monoclinic ordered W₀.₅Mo₀.₅O₃ [P2₁/c, #14]
functional: r²SCAN+U+rVV10
bulk modulus: 70 GPa

hexagonal Cu₂Ga [P6̄2m, #189]
functional: r2SCAN meta-GGA
bulk modulus: 138 GPa

rhombohedral GeS₂ [R3̄m, #166]
functional: r²SCAN+rVV10
bulk modulus: 22 GPa
expt.: GeS2 (amorphous): bulk modulus 13.5 GPa

monoclinic Hf₁₁N₁₅ [C2/m, #12]
functional: r2SCAN meta-GGA
bulk modulus: 204 GPa